First-principles data

Crystal & Space group & System & Method & Result \\
\hline
CaGe$_{2}$O$_{5}$ & No. 55 & K substitutional on Ca, 1 in 4 & N12 & M$_{tot}$ per cell 1 μ_B; highest spin magnetic moment among all atomic sites 0.439 μ_B \\
TiMo$_{2}$Al$_{2}$ & - & (100) thin film, about 10 Å thick (on the ordered crystal's own axes), with Ge for the outermost Al & HSE06 & vacuum work function 4.38 eV \\
ordered In$_{0.25}$Al$_{0.75}$P & No. 160 & - & HSE06 & calculated largest gap near E$_{F}$ 1.868 eV; calculated electronic gap between occupied and empty levels 1.868 eV \\
Ti$_{5}$NbC$_{3}$N$_{3}$ & No. 156 & neutral Ti antisite on the Nb site, 48-atom cell & r2SCAN+D3(BJ) & electronic DOS in a window of about ±0.4 eV centered on the Fermi energy 0.325 states/eV per atom \\
Mg$_{7}$In$_{2}$ & No. 162 & (10-10) face, 9.5 Å film & SevenNet-0 (machine-learned potential) & surface formation energy 0.51 J m-2 \\
Ti$_{2}$Ge & No. 157 & Zn substitutional on Ge (site 1 of 2), 1 in 9 & LDA & electronic DOS in a window of about ±0.4 eV centered on the Fermi energy 0.864 states/eV per atom \\
Pb$_{3}$Cd$_{4}$S$_{5}$Se$_{2}$ & No. 1 & Sn substitutional on Pb (site 3 of 3), 1 in 6 & r2SCAN0 & calculated largest gap near E$_{F}$ 2.070 eV; calculated electronic gap between occupied and empty levels 2.070 eV \\
TaPt & No. 129 & (110) face, 9.4 Å film & r2SCAN & surface formation energy 2.18 J m-2 \\
CuBS2 & I-42d & - & r2SCAN & stiffness matrix element C44 87.50 GPa; VRH Poisson's ratio 0.262; polycrystalline P-wave velocity 7.245 km s⁻¹; transverse sound velocity v$_{t}$ of the polycrystalline aggregate 4.112 km s⁻¹; Debye temperature from elastic constants 564.1 K \\
CdSnAsSb & No. 24 & - & PBEsol & formation enthalpy -0.02 eV/atom \\
InRhF$_{6}$ & No. 12 & freestanding sheet, 1 layer & r2SCAN+D3(BJ) & formation enthalpy -2.18 eV/atom \\
Ge$_{6}$S$_{3}$SeTe$_{2}$ & No. 6 & - & r2SCAN & calculated largest gap near E$_{F}$ 0.674 eV; calculated electronic gap between occupied and empty levels 0.674 eV \\
AuCu$_{2}$In & No. 119 & Ag substitutional on Au, 1 in 9 & PET-OMat-S (machine-learned potential) & substitutional energy 0.40 eV \\
Al$_{2}$SiSe & No. 122 & - & PBEsol & stiffness matrix element C33 94.99 GPa; stiffness matrix element C44 39.68 GPa; VRH Poisson's ratio 0.288; polycrystalline P-wave velocity 6.048 km s⁻¹; transverse sound velocity v$_{t}$ of the polycrystalline aggregate 3.302 km s⁻¹; Debye temperature from elastic constants 383.8 K \\
NbCo$_{2}$Ni & No. 166 & (0001) face, 6.2 Å film & PBEsol & mean nearest-neighbor separation 2.512 Å; geometric slab thickness excluding atomic radii 4.190 Å; smallest interatomic separation 2.503 Å \\
VRhSb & No. 216 & (110) face, 6.4 Å film & PBEsol & mean nearest-neighbor separation 2.524 Å; geometric slab thickness excluding atomic radii 4.679 Å; smallest interatomic separation 2.399 Å \\